Computed values

## Mg4Zn3O7 in R3, Ag substituting for Zn, 1 in 6
BEEF-vdW results
total spin moment per cell: 0.999 Bohr magnetons
maximum site-projected spin moment: 0.357 Bohr magnetons

## SbSeCl in P6₃mc, No. 186, As_Se center, 1 in 18
r²SCAN+D4 results
remark: doubtful: the moment doesn't fit the electron count, so bands are partly filled on this k-mesh
total spin moment per cell: 0.750 Bohr magnetons
maximum site-projected spin moment: 0.128 Bohr magnetons

## ordered LiMg₀.₅Zn₀.₅N in R3m, No. 160, Zn_N× center (next to 4 Li, 3 Mg and 1 Zn), 24-atom cell
TASK results
remark: doubtful: the moment doesn't fit the electron count, so bands are partly filled on this k-mesh
total spin moment per cell: 1.751 Bohr magnetons
maximum site-projected spin moment: 0.383 Bohr magnetons

## KAlSiO₄ in I-4, No. 82, Pb_Al center, 1 in 4
DFT-r2SCAN results
total spin moment per cell: 1 Bohr magnetons
maximum site-projected spin moment: 0.194 Bohr magnetons

## ordered Ge₀.₅Si₀.₅O₂ in P2₁/c, No. 14, V_Ge× center, 36-atom cell
DFT-r2SCAN results
total spin moment per cell: 3.999 Bohr magnetons
maximum site-projected spin moment: 0.603 Bohr magnetons

## CuZrBr6 in C2, neutral Br vacancy (next to 1 Cu), 32-atom cell
r²SCAN+D3(BJ)-ATM results
total spin moment per cell: 3 Bohr magnetons
maximum site-projected spin moment: 0.481 Bohr magnetons

## Ba2ZnO3 in C2/c, As substituting for O (site 1 of 4), 1 in 12
DFT-PBEsol results
remark: doubtful
total spin moment per cell: 0.500 Bohr magnetons
maximum site-projected spin moment: 0.166 Bohr magnetons

## FrNa2P in Pmmn, C substituting for P, 1 in 8
DFT-HSE06 results
remark: doubtful: the k-mesh, or the interpolation on it, may be too coarse
total spin moment per cell: 3 Bohr magnetons
maximum site-projected spin moment: 0.997 Bohr magnetons

## AgCuHgSiSe₄ in I-4, No. 82, Bi_Hg center, 1 in 4
DFT (LDA) results
remark: doubtful
total spin moment per cell: 0.364 Bohr magnetons
maximum site-projected spin moment: 0.240 Bohr magnetons

## wurtz-stannite Cu₂CdSiS₄, Cr_Cd center, 1 in 4
r²SCAN+rVV10 results
total spin moment per cell: 4 Bohr magnetons
maximum site-projected spin moment: 3.513 Bohr magnetons

## orthorhombic SrZrO₃ in Pnma, No. 62, P_O center (site 2 of 2), 8.33% P
optB88-vdW results
total spin moment per cell: 0.981 Bohr magnetons
maximum site-projected spin moment: 0.662 Bohr magnetons

## Co₄InO₈ in F-43m, No. 216, Rh_Co center, 1 in 8
DFT-HSE06 results
total spin moment per cell: 2 Bohr magnetons
maximum site-projected spin moment: 1.312 Bohr magnetons

## NaZnSeH in R-3m, No. 166, Cu_Zn center, 1 in 8
MS1 results
total spin moment per cell: 0.999 Bohr magnetons
maximum site-projected spin moment: 0.426 Bohr magnetons

## Ni₂SiO₄ spinel, Pt_Ni center, 1 in 8
BEEF-vdW results
total spin moment per cell: 14 Bohr magnetons
maximum site-projected spin moment: 1.585 Bohr magnetons

## ZrSiO₄ in I4₁/amd, No. 141, Cd_Zr center, 1 in 6
DFT-PBEsol results
remark: doubtful: the moment doesn't fit the electron count, so bands are partly filled on this k-mesh
total spin moment per cell: 1.178 Bohr magnetons
maximum site-projected spin moment: 0.085 Bohr magnetons

## AgAlS2 in P3m1, Bi substituting for S (4-fold site), 5.56% Bi
vdW-DF2 results
remark: doubtful: the moment doesn't fit the electron count, so bands are partly filled on this k-mesh
total spin moment per cell: 0.776 Bohr magnetons
maximum site-projected spin moment: 0.190 Bohr magnetons